First-principles data

With HSE12s, we obtain for BaRu2BiP (I4mm) a lowest optical phonon at the zone centre (negative if imaginary) of 76.99 cm⁻¹.
Calculations on monoclinic Ta2Mg2O7 (C2/m, no. 12) with DFT (PBEsol) (remark: doubtful) yield a lowest optical phonon at the zone centre (negative if imaginary) of 25.23 cm⁻¹.
With DFT (PBEsol), we obtain for cubic NbScCa2O6 (Fm-3m, no. 225) a lowest optical phonon at the zone centre (negative if imaginary) of -230.4 cm⁻¹.
With MACE-MPA-0 (machine-learned potential), we obtain for tetragonal CdRu3Ta8 (P4/mmm, no. 123) a lowest optical phonon at the zone centre (negative if imaginary) of 37.34 cm⁻¹.
With PET-OMAD-S (machine-learned potential), we obtain for hexagonal LiSrAs (P63/mmc, no. 194) a lowest optical phonon at the zone centre (negative if imaginary) of 86.10 cm⁻¹.
Calculations on Na2LiWO3Br3 (R3) with PET-OMAD-S (machine-learned potential) yield a lowest optical phonon at the zone centre (negative if imaginary) of 17.87 cm⁻¹.
Calculations on triclinic C3H5NSe2 (P-1, no. 2) with r2SCAN+D3(BJ) yield a lowest optical phonon at the zone centre (negative if imaginary) of 31.51 cm⁻¹.
With DFT (PBEsol), we obtain for AlB2-type TaB2 (P6/mmm) (+1.2% uniaxial strain along [11-20]) a lowest optical phonon at the zone centre (negative if imaginary) of 395.8 cm⁻¹.